Calculated properties

crystal, symmetry, system, method, remark, volume [Å³/atom]
TaMo3, Immm, -, GGA-PBEsol, -, 15.8
Ga2TeSe, P-6m2, -2.4% strain applied along the [11-20] axis, vdW-DF2, -, 31.0
Ta3MnRh4, I4/mmm, -, GGA-PBEsol, -, 14.7
CsHg2, Imma, -, HSE, doubtful: it relaxed to a cell whose proportions differ from the given one's by over 8%, 41.4
MoRhAl, I4mm, -, PET-OMat-S (machine-learned potential), -, 14.4
Y4SeS3Cl4, Fmm2, -, rVV10, -, 27.2
Zr4C2SSe, P-6m2, -, HSE, -, 15.7
KBiIn2I5Cl, P1, -, GGA-PBEsol, -, 42.9